Calculated properties

We ran r²SCAN on cubic Fe₁₃Si₃ [No. 221] and found that its plasma frequency is 4.41 eV, its rms Fermi velocity is 3.51 ×10⁵ m/s, its resistivity times mean free path is 11.9 ×10⁻¹⁶ Ω m² and its spin polarisation of current is 73 %.

When trigonal AcCrMoO₆ [No. 149] is calculated with HSE06, the calculated least direct gap is 2.86 eV and the calculated band gap with spin-orbit coupling is 2.53 eV.

We ran r2SCAN+rVV10 on monoclinic KLaSiS₄ [No. 11] and found that its electrons per atom (filled shells, S 3p) is 4.8 and its band centre from the valence band top (filled shells, S 3p) is -1.86 eV.

We ran r²SCAN on tetragonal Tb₉Sb₅O₅ [No. 85] and found that its unscreened plasma energy of free electrons is 2.30 eV, its least unscreened plasma energy over polarisations is 1.08 eV, its lowest plasmon is 1.07 eV, its width of clear window above plasmon is 0.00 eV, its sunlight absorbed by an opaque piece is 66 % and its daylight through a 10 nm film is 45 %.

When Y2Co5B2 [Cmcm] is calculated with r²SCAN, the magnetisation is 0.19 T and the spin polarisation at Fermi level is -25 %.

We ran r²SCAN on tetragonal LaAc(AsO₄)₂ [No. 119] and found that its electron mass (in the ab plane) is 0.55 m_e and its electron mass (along c) is 0.49 m_e.

When Li4PmTb3Te8 [R-3m] is calculated with r2SCAN+rVV10, the electron mass (in the ab plane) is 0.38 m_e and the electron mass (along c) is 0.50 m_e.

When tetragonal Zr₄NbRh₃ [No. 123] is calculated with r²SCAN, the reflectance (450 nm) is 45 %, the reflectance (550 nm) is 56 %, the reflectance (633 nm) is 62 % and the reflectance (650 nm) is 63 %.

When tetragonal Y₂TaIr₄Ga₃ [No. 115] is calculated with r²SCAN, the absorption of a small sphere in water (400 to 700 nm) is 14 μm²/μm³ and the absorption of a small sphere in water (700 to 1350 nm) is 5.3 μm²/μm³.

When tetragonal YPd₄Au₈ [No. 139] is calculated with r²SCAN, the absorption of a small sphere in water (400 to 700 nm) is 19 μm²/μm³ and the absorption of a small sphere in water (700 to 1350 nm) is 5.6 μm²/μm³.

When Rb2USe3S [Immm] is calculated with r2SCAN+rVV10, the calculated least direct gap is 0.38 eV and the calculated band gap with spin-orbit coupling is 0.00 eV.

We ran r2SCAN+U+rVV10 shifted to the HSE06 gap on monoclinic SnV₂Br₆ [No. 12] and found that its onset of direct absorption at 1 per μm is 3.25 eV, its calculated onset above band gap is 0.23 eV, its onset of direct absorption at 10 per μm is 3.99 eV, its direct absorption at 589 nm is 0.00 per μm and its efficiency of an ideal solar cell 0.5 μm thick by direct absorption is 2.4 %.

When monoclinic LiCd₂InS₄ [No. 8] is calculated with r²SCAN, the distance to the next valence band is 0.02 eV.

When monoclinic Sr₂EuTeO₆ [No. 14] is calculated with r²SCAN, the nearest neighbours (Te–O) is 1.96 Å, the nearest neighbours (Eu–O) is 2.38 Å and the nearest neighbours (Sr–O) is 2.52 Å.

We ran HSE06 on triclinic GeVO(PO₄) [No. 2] and found that its calculated least direct gap is 2.98 eV.

When orthorhombic Ba₅In₂Sb₆ [No. 55] is calculated with r2SCAN+rVV10 shifted to the HSE06 gap, the refractive index at long wavelengths is 3.40, the electronic permittivity is 11.6, the refractive index at 589 nm is 3.80, the birefringence at long wavelengths is 0.271, the birefringence at 589 nm is 0.257 and the onset of direct absorption at 1 per μm is 0.94 eV.

We ran r2SCAN+rVV10 on monoclinic Ra₂Cu₂PuSe₅ [No. 12] and found that its field gradient Vzz (Ra) is -12.3 ×10²¹ V/m², its field gradient's asymmetry (Ra) is 0.40, its field gradient Vzz (Cu) is 2.08 ×10²¹ V/m², its field gradient's asymmetry (Cu) is 0.25, its quadrupole coupling size (Cu) is 11.1 MHz and its highest NQR line (Cu) is 5.60 MHz.

We ran r2SCAN+rVV10 on hexagonal Y₃ZrSb₅ [No. 193] and found that its states at the Fermi level per eV per atom of its element (Y 4d) is 0.30, its states at the Fermi level per eV per atom of its element (Zr 4d) is 0.48, its states at the Fermi level per eV per atom of its element (Sb 5s) is 0.011 and its states at the Fermi level per eV per atom of its element (Sb 5p) is 0.39.

When tetragonal Ce₂CdN₂Te₂ [No. 137] is calculated with r²SCAN, the field gradient Vzz (Cd) is -5.05 ×10²¹ V/m², the field gradient's asymmetry (Cd) is 0.00, the field gradient Vzz (N) is 0.60 ×10²¹ V/m², the field gradient's asymmetry (N) is 0.01, the quadrupole coupling size (N) is 0.294 MHz and the highest NQR line (N) is 0.221 MHz.

When tetragonal Ti₂MnCoPt₂Ga₂ [No. 115] is calculated with r²SCAN, the colour CIELAB (L*) is 76, the colour CIELAB (a*) is -3, the colour CIELAB (b*) is 0.00 and the colour CIELAB (C*) is 3.

We ran r²SCAN on tetragonal PdPt₆Cu [No. 123] and found that its absorption of a small sphere in water (400 to 700 nm) is 12 μm²/μm³ and its absorption of a small sphere in water (700 to 1350 nm) is 2.1 μm²/μm³.

When tetragonal SrPd₄Au₂ [No. 139] is calculated with r²SCAN, the wavelength (dip in reflectance) is 420 nm and the reflectance (dip in reflectance) is 43 %.

We ran r²SCAN on rhombohedral Rb₂RhTe₃O₁₂ [No. 166] and found that its formation energy is -1.3 eV per atom.

We ran r2SCAN+rVV10 on monoclinic Hg₃H₂As₂O₈ [No. 15] and found that its electrons per atom (filled shells, As 4p) is 1.2, its band centre from the valence band top (filled shells, As 4p) is -5.31 eV, its electrons per atom (filled shells, O 2p) is 5.0 and its band centre from the valence band top (filled shells, O 2p) is -3.16 eV.

When RhPtAu2 [P4mm] is calculated with r²SCAN, the states at Fermi level with spin-orbit coupling is 0.65 per eV per atom.

When Y4RuIr [C2/c] is calculated with r²SCAN (remark: metallic, and in good metals electrons carry most of the heat), the bulk over shear modulus is 2.80, the longitudinal sound speed is 3.71 km/s, the transverse sound speed is 1.82 km/s, the mean sound speed is 2.05 km/s, the Debye temperature is 208 K and the minimum lattice thermal conductivity is 0.48 W/(m K).

When tetragonal Cu₂MnO₄ [No. 141] is calculated with r2SCAN+U, the electron density of states mass is 4.2 m_e, the effective density of conduction states at 300 K is 2.1e+20 per cm³, the distance to the next conduction band of its spin is 0.00 eV, the hole mass is 6.9 m_e, the hole density of states mass is 12 m_e and the effective density of valence states at 300 K is 1e+21 per cm³.

When LaMg2Cu2Ge2 [R-3m] is calculated with r²SCAN, the nearest neighbours (Cu–Ge) is 2.48 Å, the nearest neighbours (Mg–Cu) is 2.71 Å and the nearest neighbours (La–Ge) is 3.20 Å.

We ran r2SCAN+SOC on Ca8P5H [I-4] and found that its valence spin splitting is 0.00 meV and its conduction spin splitting is 0.00 meV.

When orthorhombic Y₁₀NiSb₅ [No. 26] is calculated with r2SCAN+rVV10, the net spin moment (with spin-orbit coupling) is 2.34 μB per formula unit.

We ran r²SCAN on trigonal RaFeIO₆ [No. 149] and found that its sizes of spin moments (with spin-orbit coupling, Fe) is 3.92 μB.

When tetragonal Tb₂InGe₂ [No. 127] is calculated with r²SCAN, the states at the Fermi level per eV per atom of its element (Tb 5d) is 0.52, the states at the Fermi level per eV per atom of its element (In 5s) is 0.26, the states at the Fermi level per eV per atom of its element (In 5p) is 0.21, the states at the Fermi level per eV per atom of its element (Ge 4s) is 0.067 and the states at the Fermi level per eV per atom of its element (Ge 4p) is 0.21.